Simulation summary

PdAu2Cu2Zn2 in C2/m; r²SCAN; minimum interatomic distance 2.623 Å
SrCa2Te3 in P-3m1, Se substituting for Te (next to 3 Ca and 3 Sr), 1 in 12; HSE06; computed maximum gap around the Fermi energy 2.385 eV; computed energy gap between occupied and unoccupied states 2.385 eV